{"compound": "Zn2SnO4 (P4122) with 6.25% of the Zn sites occupied by W (1.5×10²¹ cm⁻³)", "system": "neutral impurity under periodic boundary conditions, site surrounded by 6 O, site-symmetry group 2, cell held at the undoped r2SCAN lattice, without spin-orbit coupling", "method": "DFT-r2SCAN", "remark": "not checked against measurements", "W character at the bottom of the conduction band [%]": 3.9, "conduction-band-edge spin splitting ΔE_c (minority − majority) [eV]": 0.078}